We ran PET-OMAD-S (machine-learned potential) on Au₃Li (P4/mmm) (remark: without LO-TO splitting) and found that its highest-frequency Γ mode without LO–TO splitting is 380 cm-1. We ran r2SCAN on Ti3MoCN3 (Pmm2) and found that its crystal density is 6.243 g/cm3, its nearest-neighbor distance averaged over all atoms is 2.111 Å, its a-axis length is 3.009 Å, its unit-cell parameter b is 4.274 Å, its c lattice constant is 6.072 Å and its average Mo-site bond length (6 nearest neighbors) is 2.163 Å. When ZrVNb₂N₄ (Pmm2) is calculated with MACE-MPA-0 (machine-learned potential), the Hill shear modulus is 135.9 GPa, the polycrystalline Young's modulus (Hill) is 346.5 GPa, the Poisson's ratio (Hill) is 0.275, the speed of sound (longitudinal, polycrystalline) is 7.669 km/s, the transverse sound velocity vt of the polycrystalline aggregate is 4.272 km/s and the θD from the mean sound velocity is 642.6 K. We ran r2SCAN on Ta2NbRu6Pt3 (C2/m) (at 2 GPa) and found that its a-axis length is 9.451 Å, its unit-cell parameter b is 5.530 Å, its c lattice constant is 6.731 Å, its crystal density is 15.55 g/cm3, its nearest-neighbor distance averaged over all atoms is 2.736 Å and its minimum first-shell coordination distance d_min of Nb is 2.738 Å. When Ti₂TaMoNb₂C₆ (C2) (-1.5% biaxial strain in the (001) plane, other dimensions held) is calculated with PET-MAD-S 1.6 (machine-learned potential), the lowest zone-center optical phonon frequency (negative if imaginary) is 98.50 cm-1. We ran LDA on BiTeF (P3m1) (+1.6% uniaxial strain along [11-20], other dimensions held) (remark: doubtful: it relaxed to a cell whose proportions differ from the given one's by over 8%) and found that its lowest zone-center optical phonon frequency (negative if imaginary) is 95.69 cm-1. We ran GW (G0W0@PBEsol) on MgHg₂Se₃ (Cmc2₁) and found that its calculated energy gap is 0.7 eV. When La6CoO12 (R-3) is calculated with r2SCAN, the average volume per atom is 16 Å³ per atom. We ran PBEsol on K₆H₄IBr (C2/m) and found that its total (electronic + ionic) dielectric constant is 8. We ran LDA on LiHfRhPb (F4̄3m) and found that its harmonic mean of the directional hole effective masses is 0.572 m₀, its Hill shear modulus is 61.22 GPa, its polycrystalline Young's modulus (Hill) is 160.5 GPa, its elastic constant C11 is 192.1 GPa and its elastic constant C12 is 116.1 GPa. We ran BEEF-vdW on CuAl₃As₂Te₂ (P4̄m2) (on the lattice of CuGa3As2Te2) and found that its calculated energy gap is 0.8 eV. When CaMgLaAg (P4mm) is calculated with PET-OMat-S (machine-learned potential), the elastic constant C44 is 21.80 GPa, the Poisson's ratio (Hill) is 0.292, the speed of sound (longitudinal, polycrystalline) is 3.517 km/s, the transverse sound velocity vt of the polycrystalline aggregate is 1.907 km/s and the θD from the mean sound velocity is 206.1 K. When Ti₂NbSi₃ (P6̄m2) is calculated with PBEsol, the lowest zone-center optical phonon frequency (negative if imaginary) is 109.9 cm-1. When BaHfPb₂O₆ (P4mm) is calculated with PBEsol, the average electron effective mass is 0.21 m₀. We ran PBEsol on Ba₂SbAsO₇ (Imma) and found that its average electron effective mass is 0.32 m₀. We ran PBEsol on NiPt5Cu4Ga2 (C2/m) and found that its DOS within ~0.4 eV of EF is 0.457 states/eV per atom. We ran optB88-vdW on BaAg₂Al₃ (P6/mmm) and found that its formation enthalpy is -0.3 eV/atom. When InGeS (R-3m) is calculated with HSE06, the calculated direct band gap is 1.045 eV. When Ag₂CdPbS₂Se₂ (Fmm2) (+3.6% shear strain between [100] and [010]) is calculated with MS2, the DOS within ~0.2 eV of EF is 0.089 states/eV per atom. When ScSeF (C2/m) is calculated with PBEsol0, the calculated energy gap is 3.3 eV. We ran HSE06 on Ga₃NPAs (P3m1) (at 5 GPa) and found that its DOS within ~0.2 eV of EF is 0.052 states/eV per atom. When ordered GaP₀.₂As₀.₈ (I4̄m2) is calculated with r2SCAN, the average volume per atom is 22 Å³ per atom. When V₃GaO₆ (R3) is calculated with LDA, the DOS within ~0.2 eV of EF is 0.861 states/eV per atom, the spin polarization around the Fermi energy is 82.54 % and the largest single-site spin moment (m_max) is 1.881 μB. When Rh₄Bi₄Se₃S (R3) (+1.6% uniaxial strain along [11-20]) is calculated with PBEsol, the average volume per atom is 20 Å³ per atom.